Computed values

Crystal, Space group, Case, Theory, Remark, "Q_vac (equilibrium, from the most stable site) [eV]"
hafnium, P63/mmc, Ge dissolved, optB86b-vdW on r2SCAN geometries, the same calculation in r2SCAN missed its lab check on differences between solutes, 2.99